Calculated properties

Within DD-r2SCAN, a nearest-neighbor Sn_Hf–Liᵢ pair in monoclinic HfO₂ (#14) (spin magnetic moments of 1 and 0 μB in charge states 0 and -1, respectively, metastable in charge state 0) (remark: one charge is never the lowest (negative U); the host also self-traps holes; such values missed their lab check) is found to have an Eem^vert (h⁺ capture, initial q = -1) of 3.32 eV and a vertical photoionization energy for hole emission from charge state 0 of 5.75 eV.
A vacancy of Si next to interstitial H in 4H-SiC (P63mc) (on the hexagonal site of Si, net spin 1 μB at charge 0 and 2 μB at charge -1) was studied in HISS (remark: may be a broken-symmetry spin state; the spin is unsure; such values missed their lab check), where its vertical photoluminescence energy for electron capture at charge 0 equals 1.41 eV, its vertical photoionisation energy for electron release from charge state -1 equals 2.14 eV, its Eem^vert (h⁺ capture, initial q = -1) equals 1.54 eV and its vertical photoionization energy for hole emission from charge state 0 equals 2.27 eV.
Within HISS, a nearest-neighbor S_N–V_Al pair in wurtzite AlN (#186) (total spin moment of 3 μB in the +1 charge state and 2 μB in the 0 charge state) (remark: the spin is unsure; such values missed their lab check) is found to have a vertical photoluminescence energy for electron capture at charge +1 of 3.66 eV, a vertical photoionisation energy for electron release from charge state 0 of 5.44 eV, an Eem^vert (h⁺ capture, initial q = 0) of 1.18 eV and a vertical photoionization energy for hole emission from charge state +1 of 2.96 eV.